{"compound": "zinc-blende GaAs", "space_group": "F-43m, #216", "system": "H(i)-As(Ga) associate, q = 0, S = 1/2, approximately C_3v symmetry", "method": "r2SCAN on HSE06 geometries", "remark": "this charge is never the stable one", "integrated spin density summed over all As sites [electrons]": 0.87, "integrated spin density summed over all Ga sites [electrons]": 0.13, "integrated spin density summed over all H sites [electrons]": 0.00}